Computed values

GaAl3P4 in P-43m, W on Ga's site, an ordered alloy | DFT-HSE06 | distance between W and its nearest neighbor P in the +1 charge state: 2.37 Å | displacement of W from the lattice site in charge state +1: 0.01 Å | distance between W and its nearest neighbor P in the 0 charge state: 2.36 Å | displacement of W from the lattice site in charge state 0: 0.00 Å | distance between W and its nearest neighbor P in the -1 charge state: 2.43 Å | displacement of W from the lattice site in charge state -1: 0.01 Å